Calculated properties

1. BeCo2O4 (space group P6_3mc, No. 186): r²SCAN+U+rVV10 largest principal value of the r2SCAN+U BTE lattice thermal conductivity tensor at 300 K 66.19 W/m·K
2. Mg4NiO5 (space group R-3m, No. 166), temperature: 300: r²SCAN+U (remark: without scattering by spins) largest principal value of the r2SCAN+U BTE lattice thermal conductivity tensor at 300 K 24.94 W/m·K, average lattice thermal conductivity of the isotopically pure crystal at 300 K (BTE, r2SCAN+U) 22.88 W/m·K, lattice thermal conductivity along the a axis at 300 K from the Boltzmann transport equation with r2SCAN+U 24.94 W/m·K, b-axis lattice thermal conductivity κ_l at T = 300 K from Boltzmann transport theory at the r²SCAN+U level 24.94 W/m·K, r²SCAN+U Boltzmann transport lattice thermal conductivity κ_lat along [001] at 300 K 13.05 W/m·K
3. ordered K0.5Li0.5VSi2O6 (space group C2/m, No. 12), temperature: 300: r²SCAN+U (remark: without scattering by spins) largest principal value of the r2SCAN+U BTE lattice thermal conductivity tensor at 300 K 12.42 W/m·K, average lattice thermal conductivity of the isotopically pure crystal at 300 K (BTE, r2SCAN+U) 8.28 W/m·K, lattice thermal conductivity along the a axis at 300 K from the Boltzmann transport equation with r2SCAN+U 12.42 W/m·K, b-axis lattice thermal conductivity κ_l at T = 300 K from Boltzmann transport theory at the r²SCAN+U level 11.18 W/m·K, r²SCAN+U Boltzmann transport lattice thermal conductivity κ_lat along [001] at 300 K 1.44 W/m·K
4. ordered Na0.5Li0.5Ag3NiPdO6 (space group R3, No. 146), temperature: 300: r²SCAN+U largest principal value of the r2SCAN+U BTE lattice thermal conductivity tensor at 300 K 14.33 W/m·K, average lattice thermal conductivity of the isotopically pure crystal at 300 K (BTE, r2SCAN+U) 12.21 W/m·K, four-phonon scattering fraction for heat-carrying modes at 300 K from the Boltzmann transport equation with r2SCAN+U 19.3 %, Λ_50 (r2SCAN+U phonon BTE, 300 K) 49.8 nm, lattice thermal conductivity along the a axis at 300 K from the Boltzmann transport equation with r2SCAN+U 10.64 W/m·K, b-axis lattice thermal conductivity κ_l at T = 300 K from Boltzmann transport theory at the r²SCAN+U level 10.64 W/m·K
5. Ba6Ni5O15 (space group R32), temperature: 300: r²SCAN+U (remark: without scattering by spins) largest principal value of the r2SCAN+U BTE lattice thermal conductivity tensor at 300 K 2.55 W/m·K, average lattice thermal conductivity of the isotopically pure crystal at 300 K (BTE, r2SCAN+U) 2.14 W/m·K, lattice thermal conductivity along the a axis at 300 K from the Boltzmann transport equation with r2SCAN+U 1.92 W/m·K, b-axis lattice thermal conductivity κ_l at T = 300 K from Boltzmann transport theory at the r²SCAN+U level 1.92 W/m·K, r²SCAN+U Boltzmann transport lattice thermal conductivity κ_lat along [001] at 300 K 2.55 W/m·K
6. Ag2BiNi2O12V3 (space group I4_1/acd, No. 142), temperature: 300: r²SCAN+U (remark: without scattering by spins) largest principal value of the r2SCAN+U BTE lattice thermal conductivity tensor at 300 K 1.09 W/m·K, average lattice thermal conductivity of the isotopically pure crystal at 300 K (BTE, r2SCAN+U) 1.08 W/m·K, lattice thermal conductivity along the a axis at 300 K from the Boltzmann transport equation with r2SCAN+U 1.09 W/m·K, b-axis lattice thermal conductivity κ_l at T = 300 K from Boltzmann transport theory at the r²SCAN+U level 1.09 W/m·K, r²SCAN+U Boltzmann transport lattice thermal conductivity κ_lat along [001] at 300 K 1.06 W/m·K
7. Mg2NiO3 (space group P6_3/mmc, No. 194), temperature: 300: r²SCAN+U (remark: without scattering by spins) largest principal value of the r2SCAN+U BTE lattice thermal conductivity tensor at 300 K 19.54 W/m·K, average lattice thermal conductivity of the isotopically pure crystal at 300 K (BTE, r2SCAN+U) 18.20 W/m·K, lattice thermal conductivity along the a axis at 300 K from the Boltzmann transport equation with r2SCAN+U 19.54 W/m·K, b-axis lattice thermal conductivity κ_l at T = 300 K from Boltzmann transport theory at the r²SCAN+U level 19.54 W/m·K, r²SCAN+U Boltzmann transport lattice thermal conductivity κ_lat along [001] at 300 K 11.38 W/m·K
8. Co4Mn5O10 (space group Cc), temperature: 300: r²SCAN+U (remark: without scattering by spins) largest principal value of the r2SCAN+U BTE lattice thermal conductivity tensor at 300 K 6.00 W/m·K, average lattice thermal conductivity of the isotopically pure crystal at 300 K (BTE, r2SCAN+U) 4.56 W/m·K, lattice thermal conductivity along the a axis at 300 K from the Boltzmann transport equation with r2SCAN+U 3.60 W/m·K, b-axis lattice thermal conductivity κ_l at T = 300 K from Boltzmann transport theory at the r²SCAN+U level 4.08 W/m·K, r²SCAN+U Boltzmann transport lattice thermal conductivity κ_lat along [001] at 300 K 6.00 W/m·K
9. Mg4VO5 (space group R-3m), temperature: 300: r²SCAN+U (remark: without scattering by spins) largest principal value of the r2SCAN+U BTE lattice thermal conductivity tensor at 300 K 30.89 W/m·K, average lattice thermal conductivity of the isotopically pure crystal at 300 K (BTE, r2SCAN+U) 29.47 W/m·K, lattice thermal conductivity along the a axis at 300 K from the Boltzmann transport equation with r2SCAN+U 30.89 W/m·K, b-axis lattice thermal conductivity κ_l at T = 300 K from Boltzmann transport theory at the r²SCAN+U level 30.89 W/m·K, r²SCAN+U Boltzmann transport lattice thermal conductivity κ_lat along [001] at 300 K 18.82 W/m·K
10. O13Ti5V2 (space group P-1, No. 2), temperature: 300: r²SCAN+U (remark: without scattering by spins) largest principal value of the r2SCAN+U BTE lattice thermal conductivity tensor at 300 K 4.41 W/m·K, average lattice thermal conductivity of the isotopically pure crystal at 300 K (BTE, r2SCAN+U) 3.82 W/m·K, lattice thermal conductivity along the a axis at 300 K from the Boltzmann transport equation with r2SCAN+U 3.93 W/m·K, b-axis lattice thermal conductivity κ_l at T = 300 K from Boltzmann transport theory at the r²SCAN+U level 3.71 W/m·K, r²SCAN+U Boltzmann transport lattice thermal conductivity κ_lat along [001] at 300 K 3.64 W/m·K
11. CdI2-type NiO2: r²SCAN+U+rVV10 largest principal value of the r2SCAN+U BTE lattice thermal conductivity tensor at 300 K 416.44 W/m·K
12. CuNd2O7Sb (space group Imma, No. 74), temperature: 300: r²SCAN+U (remark: without scattering by spins) largest principal value of the r2SCAN+U BTE lattice thermal conductivity tensor at 300 K 4.00 W/m·K, average lattice thermal conductivity of the isotopically pure crystal at 300 K (BTE, r2SCAN+U) 3.88 W/m·K, lattice thermal conductivity along the a axis at 300 K from the Boltzmann transport equation with r2SCAN+U 4.00 W/m·K, b-axis lattice thermal conductivity κ_l at T = 300 K from Boltzmann transport theory at the r²SCAN+U level 3.79 W/m·K, r²SCAN+U Boltzmann transport lattice thermal conductivity κ_lat along [001] at 300 K 3.74 W/m·K